First-principles data

BLYP gives BaTa2O6 (P-31m) a lowest ω_opt(Γ) (< 0 if imaginary) of -33.29 1/cm.

vdW-DF2 gives TaAgGa (P4/nmm, tetragonal) a mean density of states in a window of roughly ±0.2 eV centred on EF of 0.582 states/eV per atom.

SevenNet-0+D3(BJ) (machine-learned potential) predicts that SbTe₂ (C2/m, monoclinic) has a formation energy of -0.1 eV per atom.

HSE12s gives VAu (P4/nmm, tetragonal) (at 16 GPa) (remark: doubtful) a lowest ω_opt(Γ) (< 0 if imaginary) of 99.36 1/cm.

PBEsol gives CaMgZnWO₆ (R3, rhombohedral) a static k value of 23.

HSE06 gives Hg₂SnGeAsP₃ (P1, triclinic) a hole eff. mass (directional harmonic avg.) of 0.076 m0 and an alloy formation enthalpy from the I4̄ parent compounds Hg₂SnGeP₄ and Hg₂SnGeAs₄ of 3.276 meV per atom.

r2SCAN gives ScAlN₂ (P4/mmm, tetragonal) (+2.4% biaxial strain in the (001) plane) an energy relative to the unstrained structure of 14.74 meV per atom and a mean biaxial stress (tension positive) of 9.532 GPa.

PBEsol gives BaSr₅SSe₃Te₂ (Cm, monoclinic) (remark: without LO-TO splitting) an ω_max(Γ) of 189 1/cm.